- Co3Cr4P6O24 (space group P-1): r²SCAN+U √⟨u_a²⟩ of P at 298 K 0.056 Å, b-axis RMS displacement of P at 298 K 0.059 Å, u_rms,∥c(P, 298 K) 0.058 Å, √⟨u_a²⟩ of O at 298 K 0.080 Å, b-axis RMS displacement of O at 298 K 0.083 Å, u_rms,∥c(O, 298 K) 0.080 Å
- MgHgSe2 (space group P3m1), holes: HSE06 + spin-orbit coupling thermopower at 300 K for a doping level of 1e+18 cm⁻³ 433 uV/K, thermopower at 300 K for a doping level of 1e+19 cm⁻³ 246 uV/K, thermopower at 300 K for a doping level of 1e+20 cm⁻³ 118 uV/K, thermopower at 300 K for a doping level of 1e+21 cm⁻³ 42 uV/K
- WTa3 (space group P4/mmm): PBEsol + spin-orbit coupling ΔSC 0.46 meV, relative spread of the superconducting gap 35 %, London length λL 31 nm, SC coherence length (ξ) 170 nm, electronic specific heat coefficient γ including electron-phonon enhancement 17 mJ/(K² mol of formula units), spin-summed Fermi-level DOS 1.07 per eV per atom
- cesium tetraperoxotantalate (space group I-42m): r²SCAN clamped-ion dielectric permittivity ε(∞) 2.76, ionic dielectric constant ε_ion 5.25, refractive index 1.66, linear birefringence 0.013, below-gap reflectance 0.062, electronic polarizability αe 20.2 Å³ per formula unit